Calculated properties

* monoclinic Zn$_{3}$P$_{2}$S$_{8}$ (C2): DFT (r2SCAN) D$_{calc}$ 2.93 g/cm³, E$_{hull}$ (compound itself excluded from the hull) 114 meV atom⁻¹, atomization energy per atom 3.15 eV/atom
* trigonal PrIrBr (P-3m1): r²SCAN+rVV10 D$_{calc}$ 8.08 g/cm³, E$_{hull}$ (compound itself excluded from the hull) 7 meV atom⁻¹, DOS at E$_{F}$ 0.32 per eV per atom